Computed values

## Ag6Cu [Immm, No. 71]
r²SCAN+SOC results
DOS within ~0.4 eV of E_F: 0.254 states/eV per atom

## indium mononitride [F-43m, No. 216], N-site F (F_N), 1 out of 16
r²SCAN+D3(BJ)-ATM results
ΔE_sub: -1.8 eV

## KRbCoF6 [F-43m, No. 216]
CHGNet 0.3.0 (machine-learned potential) results
bulk elastic modulus: 21 GPa

## Cd4Zn2S5Te [Cm, No. 8], neutral Cd vacancy (V_Cd) (site 1 of 4), 24-atom simulation cell
r²SCAN+D3(BJ)-ATM results
remark: doubtful: the moment doesn't fit the electron count, so bands are partly filled on this k-mesh
calculated max. energy gap near E_F: 1.426 eV
calculated HOMO-LUMO gap: 0.000 eV

## MgIn2Po4 [I-42m, No. 121]
r²SCAN results
ΔE_f: -0.4 eV/atom

## Ti2In5 [P4/mbm, No. 127], Ti-site Hf (Hf_Ti), 1 out of 8
PET-MAD-S 1.6 (machine-learned potential) results
ΔE_sub: 0.0 eV

## IrAs3 [Im-3], Rh substituting for Ir, 1 in 8
PBEsol results
ΔE_sub: -0.1 eV

## Co3Ni3Si4 [Pmm2, No. 25], neutral Si vacancy (V_Si) (site 2 of 4), 30-atom simulation cell
r²SCAN results
average outward breathing displacement of the defect's nearest neighbours: -0.235 Å
greatest distance moved by any host atom: 0.264 Å